DFT results

We ran r²SCAN+rVV10 on tetragonal CrN5Ti2Zr2(110) surface (space group I4/mmm, No. 139) (6.6 Å film) and found that its net spin moment is 0.32 μB/atom.

When the (010) surface of Co6Al5Ge (space group Cmmm) (12.0 Å film) is calculated with r2SCAN, the net spin moment is 0.17 μB/atom.

We ran PBEsol on orthorhombic Al2B2CoMn2(100) surface (space group Cmmm, No. 65) (7.1 Å film) and found that its net spin moment is 0.55 μB/atom.

When orthorhombic Cl3FK2V(010) surface (space group Immm, No. 71) (7.3 Å film) is calculated with HSE06 (remark: not the ground state), the net spin moment is 0.43 μB/atom.

When rhombohedral CoIr2Ti4(10-11) surface (space group R-3m, No. 166) (10.9 Å film) is calculated with HSE06 (remark: doubtful: the run may have ended in a false, metastable or unconverged electronic or spin state), the net spin moment is 0.35 μB/atom.

We ran LDA on cubic Ba2CaFeO6(110) surface (space group Fm-3m, No. 225) (8.7 Å film) and found that its net spin moment is 0.38 μB/atom.

We ran PBEsol on rhombohedral O7PV3(11-20) surface (space group R3m, No. 160) (12.0 Å film) and found that its net spin moment is 0.55 μB/atom.

We ran HSE06 on trigonal NiPt(11-20) surface (space group P3m1, No. 156) (4.0 Å film) and found that its net spin moment is 0.84 μB/atom.

We ran HISS on MgVI4 (space group P2/m) and found that its net spin moment is 0.50 μB/atom.

We ran r2SCAN on monoclinic Ni4Pd(100) surface (space group C2/m, No. 12) (7.2 Å film) and found that its net spin moment is 0.69 μB/atom.

We ran WC on tetragonal CrHf2N4Ti (space group I-4m2, No. 119) and found that its net spin moment is 0.34 μB/atom.

We ran HSEsol on a (110)-oriented film of Co2SiZn (about 11 Å thick (on the ordered crystal's own axes), with Fe for the outermost Co) and found that its net spin moment is 0.66 μB/atom.

We ran r2SCAN on tetragonal BiNPr2(100) surface (space group P4/nmm, No. 129) (4.6 Å film) and found that its net spin moment is 1.00 μB/atom.

We ran r2SCAN on the (10-10) surface of Co3PtNi3 (space group P63/m) (11.5 Å film) and found that its net spin moment is 1.25 μB/atom.

We ran HSE06+D3(BJ) on triclinic C2CuF6O6S2 (space group P-1, No. 2) and found that its net spin moment is 0.06 μB/atom.

We ran r2SCAN on tetragonal Au2GdSi2(100) surface (space group I4/mmm, No. 139) (6.3 Å film) and found that its net spin moment is 1.50 μB/atom.